DFT results

With PBE+U, we obtain for BaScV2O6 [P-1] a largest on-site spin moment of 1.850 μB.
With GGA-PBEsol, we obtain for TiW [Pm-3m] (remark: without LO-TO splitting) a highest optical phonon frequency at Γ of 249 cm⁻¹.
With LDA, we obtain for A15 Mo3Ga (-2% (001) biaxial strain) a theoretical energy band gap of 0.00 eV. In experiments on unstrained Mo3Ga (A15, Pm-3n), the band gap is 0 eV (a metal, no gap).
Calculations on CoSi2 [P6/mmm] with LDA (remark: doubtful: it includes the strain energy of another functional's geometry) yield an E − E(Cmce) of 836.6 meV/atom.
Calculations on SrBaH4 [P4/mmm] with AM05 yield a formation energy per atom of -0.58 eV per atom.
Calculations on SnSi3O8 [Immm] with r²SCAN yield an average high-frequency dielectric constant of 3.479 and a n_avg (long-wavelength limit, mean over directions) of 1.865.
With PET-OMat-S (machine-learned potential), we obtain for PbSi5N8 [R-3m] (lattice parameters set to GeSi5N8 values) an elastic stiffness c44 of 200.2 GPa.
With PBE+D2, we obtain for LiMnC2O6 [R32] (remark: doubtful: it includes the strain energy of another functional's geometry) a formation energy per atom of -1.55 eV per atom.